Simulation summary

r2SCAN meta-GGA predicts that Cu3O (P-31m) (at 3 GPa) has a cell volume per atom of 11 Å³/atom.

SOGGA11 predicts that cubic NScZr3 (Pm-3m) has a cell volume per atom of 19 Å³/atom.

DFT (PBEsol) gives rhombohedral CdS2Zn (R3m) a wavenumber of the lowest-lying optical phonon at the Brillouin zone centre (negative if imaginary) of 35.02 cm⁻¹.

DFT (PBEsol) gives BaPtZn (P63/mmc) a wavenumber of the lowest-lying optical phonon at the Brillouin zone centre (negative if imaginary) of 49.20 cm⁻¹.

N12 gives SrCa5O6 (C2/m) (-1.5% biaxial strain in the (001) plane) a computed E_g of 3.5 eV.

HSE06 hybrid DFT gives tetragonal AgCu2S4Sb (I-42m) a computed E_g of 0.6 eV.

WC predicts that trigonal Hf2N4Zr3 (P-3m1) (remark: doubtful: it includes the strain energy of another functional's geometry) has a ΔE_f of -1.7 eV/atom.

Experiment gives unstrained KTa0.5Nb0.5O3 (alloy) a band gap of 3.6 eV. HSE06 hybrid DFT gives orthorhombic K2NbO6Ta (Imm2) ((010) biaxial strain, ε = +2%) a computed E_g of 3.7 eV.

DFT (PBEsol) predicts that tetragonal Ga2OY4 (I4/mmm) has a K_0 of 78 GPa.

HSE06 hybrid DFT gives PbTe (P63/mmc) (+1.6% uniaxial strain along [11-20], other dimensions held) a wavenumber of the lowest-lying optical phonon at the Brillouin zone centre (negative if imaginary) of -34.54 cm⁻¹.

r²SCAN+rVV10 predicts that hexagonal CoMg2Sn (P6_3/mmc) ([11-20] axis strained uniaxially by -1%) has a N(E) within ~0.2 eV of E_F of 0.538 states/eV per atom, a strain energy of 0.668 meV/atom and a uniaxial normal stress (compression negative) of -1.296 GPa.

GAM gives antiperovskite Co3InN a net magnetization of 0.6 μ_B/atom.

HSE06 hybrid DFT gives rhombohedral Sc2SiTe (R-3m) ((10-10) biaxial strain, ε = +2%) a cell volume per atom of 24 Å³/atom.

optB88-vdW predicts that rhombohedral CdPb3Se3Te (R3m) (remark: doubtful) has an electron effective mass m* of 0.19 m_e.

TM gives rhombohedral LiInSe2 (LISe) (R-3m) a cell volume per atom of 21 Å³/atom.

PET-OMAD-S (machine-learned potential) predicts that rhombohedral C4TaTi2W (R3m) has a ΔE_f of -0.7 eV/atom.